Computed values

Task: estimate the MACE-MPA-0 (machine-learned potential) result for CoPbLiH6 [P3m1].
Answer: bulk modulus 42 GPa